First-principles data

surface-hydroxylated m-ZrO2(-111) (4.5 OH_br/nm²), surface Zr atom (bonded to 6 O, and to O of the adsorbate; 1.7 Å below the adsorbate-free surface's top heavy atom) beside reacted acetic acid (split into C2H3O2 (on Zr) and H (on O)), surface coverage 0.75 nm⁻² / r2SCAN ΔSCF on r2SCAN+rVV10 geometries (remark: its lab check passed, but had no case like this; its calibration, in a metal, may not carry over; other products may be lower; less sure for a transition metal in a compound) / Zr 3d5/2 core-level binding energy (CLBE, from the surface's pre-adsorption vacuum level, aligned to one measured peak) 186.24 eV